PBEsol+DMFT gives BaCaMn4Bi4 (Pm) (remark: not the ground state) a maximum PM-phase persistent d-shell moment of 3.606 Bohr magnetons and a max. d-shell μ_inst of 3.734 Bohr magnetons.
PET-OMAD-S (machine-learned potential) predicts that Cs2Zn2SbP (Pmmn) has a volume per atom of 31.2 Å3/atom.
LDA gives NaAlS2 (R3m) a harmonic mean of the directional hole effective masses of 0.783 m0.
PBEsol predicts that Ru6Al5Si (Cmmm) has a density of states within about 0.4 eV of the Fermi energy of 0.658 states/eV per atom, a Voigt–Reuss–Hill shear modulus of 119.8 GPa, a VRH Young's modulus of 306.1 GPa, a Poisson's ratio (Hill) of 0.278, a longitudinal sound speed in the polycrystalline material of 6.892 km/s and a transverse elastic wave velocity in the polycrystal of 3.822 km/s.
GFN1-xTB (tight binding) predicts that W3MoS8 (Imm2) (-2% biaxial strain in the (010) plane) (remark: doubtful: it relaxed to a cell whose proportions differ from the given one's by over 8%) has a harmonic mean of the directional hole effective masses of 0.821 m0, a strain-induced change in total energy of 10.01 meV atom⁻¹ and a mean biaxial stress (tension positive) of -4.824 GPa.
PET-OMat-S (machine-learned potential) predicts that Cd2Hg3ZnS6 (P3m1) has a volume per atom of 25.6 Å3/atom.
rev-vdW-DF2 gives CeRuSbO (P4/nmm) (constrained to the CeRuAsO lattice) a calculated electronic band gap of 0.00 eV.
TM gives CsIBr6 (P-1) (starting from the P1 structure) a calculated direct band gap of 1.922 eV.
PBEsol+D4 predicts that Be2Zn5S7 (R3m) ((0001)-plane biaxial strain: +1%) has a harmonic mean of the directional hole effective masses of 0.518 m0, a strain-induced change in total energy of 1.827 meV atom⁻¹ and a mean biaxial stress (tension positive) of 1.650 GPa.
HSE06@PBE predicts that Ga2SeS (R3m) has a calculated direct band gap of 2.067 eV.
LDA gives ZnIn4P4Se (R3m) (+2.4% biaxial strain in the (0001) plane) a calculated direct band gap of 0.327 eV.
PBEsol+D3(BJ) gives Hg7S2Te5 (R3m) (external pressure of 1 GPa) a calculated electronic band gap of 0.00 eV.
PBEsol gives Ag2CuAu9 (C2/m) ((100)-plane biaxial strain: -0.75%) a density of states within about 0.4 eV of the Fermi energy of 0.276 states/eV per atom, a strain-induced change in total energy of 1.271 meV atom⁻¹ and a mean biaxial stress (tension positive) of -1.568 GPa.
rev-vdW-DF2 predicts that Sb3Ga3N5As (P3m1) has a volume per atom of 17.6 Å3/atom.
rSCAN predicts that PdNi2 (P-3m1) has a density of states within about 0.2 eV of the Fermi energy of 1.240 states/eV per atom, a Fermi velocity averaged over the Fermi surface of 3.068 10⁵ m/s, a spin polarization near the Fermi level of -75.50 % and a largest on-site spin moment of 0.904 Bohr magnetons.
PBEsol predicts that CaZn2As2 (P4/nmm) (constrained to the CaCu2As2 lattice) has a power reflection coefficient at 589 nm of 58.86 %, a refractive index at a wavelength of 589 nm of 2.115, a refractive index at a wavelength of 193 nm of 1.080 and an imaginary part of the refractive index at 193 nm of 2.279.
DD-RSH-CAM predicts that CaPbHgO2Cl2 (Cm) has a calculated electronic band gap of 4.90 eV.
MACE-MPA-0 (machine-learned potential) gives CsRb2AsO4 (I-42m) a formation enthalpy of -1.77 eV per atom.
PBEsol predicts that Ta2CrPd9 (P4/mmm) has a formation enthalpy of -0.36 eV per atom.
MACE-MPA-0 (machine-learned potential) gives YPtSiGe (Cm) a formation enthalpy of -0.88 eV per atom.
r2SCAN gives CrMo2Si2C5 (P3m1) a volume per atom of 11.4 Å3/atom.
r2SCAN gives Cs3K2AuBi2 (R-3m) a calculated direct band gap of 1.259 eV.
PBEsol gives GaAl4Sb5 (I-4m2) a volume per atom of 29.2 Å3/atom.
vdW-DF2 gives Gd2CN2O2 (P-3m1) (+1.6% biaxial strain in the (0001) plane) a magnetic moment per atom of 2.00 Bohr magnetons per atom.
r2SCAN predicts that In3Ga3PAs5 (R3) (uniaxial strain ε = +0.5% along [0001]) has a unit cell dimension a of 7.135 Å, a lattice parameter c of 20.58 Å, a volumetric mass density of 5.267 g/cm^3, a nearest-neighbor distance averaged over all atoms of 2.496 Å, a shortest bond length from P to its first coordination sphere of 2.440 Å and a longest P–X distance (X = first-shell neighbor) of 2.588 Å.
r2SCAN predicts that NbV3Mo2Si2 (Pmm2) has a longest Mo–X distance (X = first-shell neighbor) of 2.948 Å.
MACE-MPA-0 (machine-learned potential) gives Sr2TaNbN2O4 (P4bm) a bulk modulus B_0 of 140 GPa.
HSE06 predicts that NaLuRhSb (P4222) has a density of states within about 0.4 eV of the Fermi energy of 0.193 states/eV per atom.
r2SCAN gives Ba2GeTe3 (P-3m1) a volume per atom of 38.1 Å3/atom.
r2SCAN predicts that Li4CrFe3O8 (P2/m) ((001)-plane biaxial strain: -1.6%) has a largest on-site spin moment of 4.099 Bohr magnetons, a strain-induced change in total energy of 6.144 meV atom⁻¹ and a mean biaxial stress (tension positive) of -6.613 GPa.
HSE06 predicts that AuGaS2 (I-42d) has a calculated electronic band gap of 1.07 eV.
DSH gives TlSbF4 (C2) a calculated direct band gap of 6.611 eV.